{"formula": "HfCrGe2", "sg": "Pbam", "case": "(001) slab", "xc": "DFT (r2SCAN)", "E_ads(F) from r2SCAN [eV]": -2.278}